I⁺ + H⁻ ion-pair channel in gas-phase electron–HI collisions by ωB97M-V//ωB97X-D3(BJ) (remark: not checked against measurements) => 0 K thermochemical limit for the reaction 12.49 eV
α-As$_2$Te$_3$ in C2/m, Al substituting for As, 4i lattice site bonded to 6 Te, mean bond length 2.88 Å, formation energies referenced to the elements in their standard phases by rev-vdW-DF2 with HSE06 band edges (remark: not checked against measurements) => defect formation energy with E$_F$ halfway between the VBM and CBM -0.98 eV, ground-state defect charge for E$_F$ − E$_V$ = E$_g$/2 0.00 e
cubic SiGe in F-43m, silicon recoil atom, 144-atom simulation box at 0 K, 4 bonded Ge neighbours, impulse along [1 1 0.17] at 28° to the direction towards one of them, Si atom 3.9 Å forward along the recoil axis and 0.5 Å off it by r²SCAN molecular dynamics (remark: not checked against measurements; may depend on the cell's size, as an interstitial ended nearer an image of its vacancy; from the kinematics of one head-on collision with a free atom) => threshold H ion energy for any lasting displacement damage 161 eV, threshold He ion energy for any lasting displacement damage 49.5 eV, threshold B ion energy for any lasting displacement damage 26.9 eV, threshold F ion energy for any lasting displacement damage 22.4 eV, threshold Ar ion energy for any lasting displacement damage 22.3 eV, threshold As ion energy for any lasting displacement damage 27.2 eV
aqueous SiH$_2$(OH)-Ge(SiH$_3$)$_3$ + HF reaction (Si–Ge cleavage, SiGe cluster model), microsolvated by 3 extra waters, 1 mol/L etchant, associative route by LC-ωPBE-D3(BJ)/SMD//B3LYP-D4 (remark: this method missed its lab check; ωB97M-V's barriers for Ge and SiGe are far above those from measured etch rates) => overall free-energy barrier ΔG‡ (25 °C, largest climb from the reactants or any earlier minimum) 65.5 kJ mol⁻¹, log10 of the reaction rate per bond in 1/s from the Eyring equation at 25 °C with 1 M etchant 1.3
isolated Cu adatom at an Sb-alloyed close-packed step edge on Cu(100) (Sb in alternate edge sites) by r²SCAN+rVV10 (remark: the adatom is metastable, as it's lower once it enters or rearranges the surface; the added element's arrangement is assumed) => nearest-neighbour distance to Cu at the foot of the step 2.39 Å, Bader charge at the step's foot 0.03 e, absolute Hirshfeld spin moment at the foot of the step 0.00 μ_B
cubic BAs in F-43m, Ni on B's site by DD-RSH-CAM (remark: this method missed its lab check on levels) => spectral width of the emission at room temperature (e⁻ capture, initial q = 0) 0.24 eV
reaction Ru(CH2CHCHCH2)(PhEt)* → Ru(cyclo[C(CHCH3)CHCHCHCHCH])(CH2CHCHCH2)* + H* on Ru(0001) precovered with 1.3 PhEt per nm², 1.59 nm² cell, PhEt: ethylbenzene by rev-vdW-DF2 => transition-state C–H bond length for the bond being broken 1.46 Å, magnitude of the TS imaginary frequency with the slab atoms held fixed 875 cm⁻¹, net QTAIM charge on the adsorbate in the transition state -0.68 e, ZPE correction to E$_a$,fwd -0.15 eV
gaseous ZnF2, name: zinc difluoride by ωB97M-V//ωB97X-D3(BJ) => vertical IP 13.68 eV
gas-phase ion-pair formation e⁻ + PH2(SiMe3) → PH2⁻ + SiMe3⁺ + e⁻ by B2GP-PLYP-D3(BJ)//ωB97X-D3(BJ) (remark: not checked against measurements) => 0 K thermochemical limit for the reaction 8.22 eV
the third transition state in the aqueous cleavage of the Si-Si bond of SiH2(SiH3)-SiH3 (a cluster model of silicon) by HF2⁻, 3 further explicit waters, etchant at 1 mol/L, associative path; at this point: Si-F forms and H transfer by ωB97M-V/SMD//B3LYP-D4 => partial charge on the central Si from IAO population analysis 0.91 e, charge of the departing Si atom in the intrinsic atomic orbital basis -0.28 e, WBI of the forming Si–F bond 0.14
an isolated pair of neutral Ne and Se atoms, lowest electronic state found, positive if the Se end is positive by scalar-relativistic r²SCAN => dipole moment with the atoms 1.6 Å apart -2.56 D, dipole moment with the atoms 1.8 Å apart -1.89 D, dipole moment with the atoms 2 Å apart -1.41 D, dipole moment with the atoms 2.2 Å apart -0.92 D, dipole moment with the atoms 2.4 Å apart -0.59 D, dipole moment with the atoms 2.6 Å apart -0.37 D
electron ionization of gaseous CH$_2$FCHF$_2$ with neutral loss of CHF$_2$ to leave CH$_2$F⁺ and 2 free electrons, parent molecule: 1,1,2-trifluoroethane by ωB97M-V//ωB97X-D3(BJ) => 0 K thermochemical limit for the reaction 12.95 eV